First-principles data

Ge11Sn (Pmm2, #25), Li_i^{0} defect, 24-atom cell, Ge-rich
functional: MS0
remark: doubtful: it includes the strain energy of another functional's geometry
formation energy: 0.23 eV

CoMg2O6W (R3, #146), V_W^{0} defect, 40-atom cell, from the pure elements
functional: OFR2
remark: doubtful: it includes the strain energy of another functional's geometry
formation energy: 8.02 eV

As2Cu2U (P-3m1, #164), As_Cu^{0} defect, 30-atom cell, from the pure elements
functional: rVV10
remark: doubtful: it includes the strain energy of another functional's geometry
formation energy: 1.71 eV

Ca2H6LiTc (Fm-3m, #225), O_i^{0} defect, 40-atom cell, from the pure elements
functional: PBEsol
formation energy: -3.31 eV